First-principles data

* single Au adatom at a square-microfacet (A-type) step on the Zn(0001) surface: r²SCAN+rVV10 nearest-neighbor Zn distance at the step foot 2.53 Å, q$_{Bader}$ at the step foot -0.61 e, unsigned Hirshfeld atomic spin moment at the foot of the step 0.00 μ_B